electron-induced loss of a singly charged fluorine cation from gas-phase WSF leaving neutral WS and 2 free electrons by ωB97M-V//ωB97X-D3(BJ) (remark: not checked against measurements; a ground state's spin is unsure) → minimum energy thermochemically required for the reaction at 0 K 23.38 eV
the gas-phase dissociative electron attachment e⁻ + GeF2(OH) → GeF(OH) + F⁻ by PBE0-D3(BJ)//ωB97X-D3(BJ) (remark: not checked against measurements) → minimum energy thermochemically required for the reaction at 0 K -0.28 eV
gas-phase dissociative electron attachment e⁻ + InMe2(NEtMe) → InMe2⁻ + NEtMe by PBE0-D3(BJ)//ωB97X-D3(BJ) (remark: not checked against measurements) → minimum energy thermochemically required for the reaction at 0 K 1.35 eV
reaction HfCl3(O2CH)(g) + e⁻ → HfCl2(O2CH)⁺(g) + Cl(g) + 2e⁻ by PBE0-D3(BJ)//ωB97X-D3(BJ) (remark: not checked against measurements) → minimum energy thermochemically required for the reaction at 0 K 11.78 eV
gas-phase ion-pair formation e⁻ + SrMe → Sr⁺ + CH3⁻ + e⁻ by ωB97M-V//ωB97X-D3(BJ) (remark: not checked against measurements) → minimum energy thermochemically required for the reaction at 0 K 7.05 eV
the gas-phase dissociative ionization e⁻ + TaH → Ta⁺ + H + 2 e⁻ by CCSD(T)//ωB97X-D3(BJ) (remark: not checked against measurements; includes a large, rough spin-orbit shift; a ground state's spin is unsure; an atom's spin-orbit lowering may be too small) → minimum energy thermochemically required for the reaction at 0 K 9.99 eV
the gas-phase dissociative ionization e⁻ + PH2(NH2) → PH2⁺ + NH2 + 2 e⁻ by r²SCAN-D4//ωB97X-D3(BJ) (remark: not checked against measurements) → minimum energy thermochemically required for the reaction at 0 K 13.11 eV
the gas-phase dissociative ionization e⁻ + CHCl → CH + Cl⁺ + 2 e⁻ by r²SCAN-D4//ωB97X-D3(BJ) (remark: a ground state's spin is unsure) → minimum energy thermochemically required for the reaction at 0 K 17.35 eV
the gas-phase dissociative electron attachment e⁻ + SeH(iPr) → SeH + iPr⁻ by PBE0-D3(BJ)//ωB97X-D3(BJ) (remark: not checked against measurements) → minimum energy thermochemically required for the reaction at 0 K 2.90 eV
the gas-phase ion-pair formation e⁻ + ZnEt(OMe) → ZnEt⁺ + OCH3⁻ + e⁻ by PBE0-D3(BJ)//ωB97X-D3(BJ) (remark: not checked against measurements) → minimum energy thermochemically required for the reaction at 0 K 9.04 eV
gas-phase dissociative electron attachment e⁻ + Rh(acac)(CO) → Rh(acac)⁻ + CO, acac: acetylacetonato by B2GP-PLYP-D3(BJ)//ωB97X-D3(BJ) (remark: not checked against measurements; a ground state's spin is unsure) → minimum energy thermochemically required for the reaction at 0 K 2.00 eV
the gas-phase dissociative electron attachment e⁻ + SiCl(OH) → SiCl⁻ + OH by r²SCAN-D4//ωB97X-D3(BJ) (remark: not checked against measurements) → minimum energy thermochemically required for the reaction at 0 K 3.78 eV
gas-phase dissociative ionization e⁻ + MoCpMe(CO) → MoMe(CO) + Cp⁺ + 2 e⁻ by B2GP-PLYP-D3(BJ)//ωB97X-D3(BJ) (remark: not checked against measurements; a ground state's spin is unsure) → minimum energy thermochemically required for the reaction at 0 K 12.41 eV
gas-phase dissociative electron attachment e⁻ + SnF4(NHMe2) → SnF3(NHMe2) + F⁻ by PBE0-D3(BJ)//ωB97X-D3(BJ) (remark: not checked against measurements) → minimum energy thermochemically required for the reaction at 0 K 1.41 eV
gas-phase dissociative electron attachment e⁻ + Zr(OiPr) → Zr⁻ + OiPr by PBE0-D3(BJ)//ωB97X-D3(BJ) (remark: not checked against measurements; an atom's spin-orbit lowering may be too small) → minimum energy thermochemically required for the reaction at 0 K 4.21 eV
gas-phase dissociative electron attachment e⁻ + MoO2(acac)2 → MoO(acac)2 + O⁻, acac: acetylacetonato by PBE0-D3(BJ)//ωB97X-D3(BJ) (remark: not checked against measurements) → minimum energy thermochemically required for the reaction at 0 K 3.88 eV
gas-phase dissociative electron attachment e⁻ + GaMe(NHMe) → GaMe + NHMe⁻ by ωB97M-V//ωB97X-D3(BJ) (remark: not checked against measurements) → minimum energy thermochemically required for the reaction at 0 K 1.35 eV
gas-phase DEA channel Ge(GeH3)Cl3 + e⁻ → GeCl3 + GeH3⁻ by B2GP-PLYP-D3(BJ)//ωB97X-D3(BJ) (remark: not checked against measurements) → minimum energy thermochemically required for the reaction at 0 K 1.44 eV
gas-phase dissociative ionization e⁻ + AlH2(iPr) → AlH2⁺ + iPr + 2 e⁻ by PBE0-D3(BJ)//ωB97X-D3(BJ) (remark: not checked against measurements) → minimum energy thermochemically required for the reaction at 0 K 10.04 eV
the gas-phase ion-pair formation e⁻ + RuF3(OH) → RuF3⁺ + OH⁻ + e⁻ by PBE0-D3(BJ)//ωB97X-D3(BJ) (remark: not checked against measurements; a ground state's spin is unsure) → minimum energy thermochemically required for the reaction at 0 K 11.75 eV
gas-phase dissociative ionization e⁻ + ZnMe(NSi2H6) → Zn(NSi2H6)⁺ + CH3 + 2 e⁻ by ωB97M-V//ωB97X-D3(BJ) (remark: not checked against measurements) → minimum energy thermochemically required for the reaction at 0 K 11.43 eV
gas-phase dissociative ionization e⁻ + MeC≡CMe → CH3CCCH2⁺ + H + 2 e⁻, parent molecule: 2-butyne by ωB97M-V//ωB97X-D3(BJ) → minimum energy thermochemically required for the reaction at 0 K 11.62 eV
the gas-phase ion-pair formation e⁻ + CH2(SiH3)2 → SiH3CHSiH3⁺ (rearranged) + H⁻ + e⁻, parent molecule: 1,3-disilapropane by CCSD(T)//ωB97X-D3(BJ) (remark: not checked against measurements) → minimum energy thermochemically required for the reaction at 0 K 9.84 eV
electron-induced loss of a singly charged chlorine cation from gas-phase SeCl(NH2) leaving neutral Se(NH2) and 2 free electrons by PBE0-D3(BJ)//ωB97X-D3(BJ) (remark: not checked against measurements) → minimum energy thermochemically required for the reaction at 0 K 15.57 eV
gas-phase dissociative electron attachment e⁻ + GeMe(vinyl) → Ge(vinyl) + CH3⁻ by CCSD(T)//ωB97X-D3(BJ) (remark: not checked against measurements) → minimum energy thermochemically required for the reaction at 0 K 2.73 eV
gas-phase ion-pair formation e⁻ + AlMe(NH2)2 → Al(NH2)2⁺ + CH3⁻ + e⁻ by B2GP-PLYP-D3(BJ)//ωB97X-D3(BJ) (remark: not checked against measurements) → minimum energy thermochemically required for the reaction at 0 K 10.21 eV
reaction RuO2Br(g) + e⁻ → RuO2⁺(g) + Br(g) + 2e⁻ by ωB97M-V//ωB97X-D3(BJ) (remark: not checked against measurements) → minimum energy thermochemically required for the reaction at 0 K 12.52 eV
gas-phase dissociative ionization e⁻ + BMe2(OH2) → BMe(OH2)⁺ + CH3 + 2 e⁻ by ωB97M-V//ωB97X-D3(BJ) (remark: not checked against measurements) → minimum energy thermochemically required for the reaction at 0 K 9.64 eV
electron ionization of gaseous SnH2(OH)2 with neutral loss of SnH2(OH) to leave OH⁺ and 2 free electrons by B2GP-PLYP-D3(BJ)//ωB97X-D3(BJ) (remark: not checked against measurements) → minimum energy thermochemically required for the reaction at 0 K 16.87 eV
the gas-phase dissociative electron attachment e⁻ + AlH(SH) → Al(SH) + H⁻ by r²SCAN-D4//ωB97X-D3(BJ) (remark: not checked against measurements) → minimum energy thermochemically required for the reaction at 0 K 1.35 eV
the gas-phase dissociative electron attachment e⁻ + IF2 → IF⁻ + F by B2GP-PLYP-D3(BJ)//ωB97X-D3(BJ) (remark: not checked against measurements) → minimum energy thermochemically required for the reaction at 0 K -0.08 eV
the gas-phase dissociative electron attachment e⁻ + NiPr → (CH3)2CN + H⁻, parent molecule: isopropylnitrene by B2GP-PLYP-D3(BJ)//ωB97X-D3(BJ) (remark: not checked against measurements) → minimum energy thermochemically required for the reaction at 0 K 0.61 eV